cubic BaNiSb (110) [#198] (t_film = 9.7 Å) was studied in GGA-PBEsol, where its surface energy γ equals 0.68 J m⁻².

Within GGA-PBEsol, the (100) surface of HgP2 [Pna21] (14.7 Å film) is found to have a surface energy γ of 0.40 J m⁻².

Within GGA-PBEsol, monoclinic GeSiO₄ (001) [#14] (t_film = 7.0 Å) is found to have a surface energy γ of 1.84 J m⁻².

Within PET-OMat-S (machine-learned potential), monoclinic SrPt₂InSb (010) [#11] (t_film = 4.5 Å) is found to have a surface energy γ of 0.56 J m⁻².

monoclinic RbKN₄ (010) [#12] (t_film = 6.7 Å) was studied in r²SCAN+SOC (remark: doubtful: it includes the strain energy of another functional's geometry), where its surface energy γ equals 0.28 J m⁻².

tetragonal VNi₈ (100) [#139] (t_film = 11.1 Å) was studied in MEAM (force field), where its surface energy γ equals 2.28 J m⁻².

Within PET-MAD-S 1.6 (machine-learned potential), cubic ScRu₂Bi (110) [#225] (t_film = 6.8 Å) is found to have a surface energy γ of 1.61 J m⁻².

tetragonal Pt₃Cu (110) [#123] (t_film = 9.7 Å) was studied in r2SCAN meta-GGA, where its surface energy γ equals 2.06 J m⁻².

hexagonal Zr₂PdAl₃ (101̄0) [#194] (t_film = 9.2 Å) was studied in HSE06 hybrid DFT (remark: doubtful: it includes the strain energy of another functional's geometry), where its surface energy γ equals 1.78 J m⁻².

monoclinic Ge₄C (110) [#12] (t_film = 7.2 Å) was studied in AM05 (remark: doubtful: it includes the strain energy of another functional's geometry), where its surface energy γ equals 0.87 J m⁻².

Within optB88-vdW, the (001) surface of Li3Ba2NbN4 [C2/c] (14.3 Å film) (remark: doubtful: it includes the strain energy of another functional's geometry) is found to have a surface energy γ of 1.09 J m⁻².

Within GGA-PBEsol, tetragonal YRu₄Sn₆ (001) [#121] (t_film = 14.7 Å) is found to have a surface energy γ of 1.61 J m⁻².

Within GGA-PBEsol, rocksalt AgCl (001) [#225] (t_film = 10.9 Å) is found to have a surface energy γ of 0.19 J m⁻².

tetragonal Y₃Zn₂Ga (110) [#123] (t_film = 5.0 Å) was studied in HSE06 hybrid DFT (remark: doubtful: it includes the strain energy of another functional's geometry), where its surface energy γ equals 1.16 J m⁻².

hexagonal Y₂AuCuSi₂ (112̄0) [#187] (t_film = 6.3 Å) was studied in SOGGA (remark: doubtful: it includes the strain energy of another functional's geometry), where its surface energy γ equals 1.75 J m⁻².

Within r2SCAN meta-GGA, hexagonal Pt₅Al (101̄0) [#189] (t_film = 4.1 Å) is found to have a surface energy γ of 2.11 J m⁻².